Compound & Case & Theory & Remark & Reaction threshold energy from thermochemistry at 0 K [eV] \\
\hline
gas-phase dissociative ionization e⁻ + MnCp(CO)(PH3) → MnCp(CO) + PH3⁺ + 2 e⁻ & - & B2GP-PLYP-D3(BJ)//ωB97X-D3(BJ) & not checked against measurements; a ground state's spin is unsure; spin-contaminated & 10.50 \\
electron-impact ionization of the gaseous pyridine adduct of YCl$_3$ yielding the pyridine cation, neutral YCl$_3$ and 2 electrons & py: pyridine & ωB97M-V//ωB97X-D3(BJ) & not checked against measurements & 10.75 \\
gas-phase dissociative ionization e⁻ + TeCl(OtBu) → TeCl⁺ + OtBu + 2 e⁻ & - & PBE0-D3(BJ)//ωB97X-D3(BJ) & not checked against measurements & 11.04 \\
gas-phase dissociative ionization e⁻ + Fe(chd)(CO)3 → Fe(CO)3 + chd⁺ + 2 e⁻ & chd: 1,3-cyclohexadiene & PBE0-D3(BJ)//ωB97X-D3(BJ) & not checked against measurements; the double hybrid and the other functionals disagree & 10.13 \\